| Crystal | Space group | System | Functional | Strain energy per atom [meV/atom] | Uniaxial stress σ (positive in tension) [GPa] |
|---|---|---|---|---|---|
| Nb₃Sb | Pm3̄n | [110] axis strained uniaxially by -1% | PBE | 1.317 | -2.151 |